Within HSE06, of the electrons alone, at long wavelengths, lithium thallium yttrium fluoride (LiTl2YF6) (Fm-3m) is found to have a linear birefringence of 0.000 and a n of 1.670.

rubidium strontium arsenide (RbSrAs) (P-6m2) was studied in r2SCAN+rVV10, where its mean atomic volume equals 41.8 Å^3/atom.

Cu2SiTe2S (Cc) was studied in r2SCAN+rVV10, where its mean atomic volume equals 22.4 Å^3/atom.

Within r2SCAN meta-GGA, Y3Ni2Rh2Pb13 intermetallic (P4232) is found to have a frequency of the lowest-lying optical mode of 5 cm⁻¹, a highest zone-centre vibrational wavenumber excluding the longitudinal-optical (LO) shift of 171 cm⁻¹ and a vibrational frequency of yttrium moving in phase with its own copies of 75 cm⁻¹.